DFT-PBEsol gives the (100) facet of Al<sub>2</sub>Sn<sub>2</sub>Sr<sub>3</sub> (#71) (6.7-Å-thick slab) a surface formation energy of 0.90 J/m².

vdW-DF2 gives the (110) facet of Ba<sub>2</sub>CaO<sub>6</sub>Ru (#225) (11.7-Å-thick slab) (remark: not the ground state) a density of states N(E) averaged over approximately E<sub>F</sub> ± 0.2 eV of 0.330 states/eV per atom, a spin polarization near E<sub>F</sub> of 96.11 % and a largest local magnetic moment (spin contribution) of 1.573 μB.

DFT-HSE06 predicts that As<sub>4</sub>Au<sub>2</sub>Ba<sub>3</sub>Zn<sub>2</sub> (#164) has a calculated energy gap between occupied and unoccupied states of 0.072 eV.

DFT-HSE06 gives a neutral Li-site vacancy (site 1 of 2) in AgCl<sub>6</sub>InLi<sub>2</sub> (#146) (30-atom host supercell, chemical potentials taken from the elemental phases) (remark: doubtful: it includes the strain energy of another functional's geometry) a formation energy E<sub>f</sub> of 4.67 eV.

DFT-HSE06 gives a neutral P-on-Al antisite (next to 2 As and 2 P) in Al4PAs2Sb (Amm2) (32-atom cell, from the pure elements) (remark: doubtful: it includes the strain energy of another functional's geometry) a formation energy E<sub>f</sub> of 3.29 eV.

HSE06+D3 predicts that a sheet of niobium oxide dibromide (#5) (1-layer) has a calculated smallest direct gap of 2.159 eV.

DFT-r2SCAN predicts that Na substituting for Li (site 2 of 3) in Li7TaO6 (R3) (1 in 14) has a substitution energy of 1.38 eV.

rVV10 gives a sheet of MoS<sub>2</sub>Se<sub>2</sub>Ta (#26) (2L) a density of states N(E) averaged over approximately E<sub>F</sub> ± 0.2 eV of 0.561 states/eV per atom.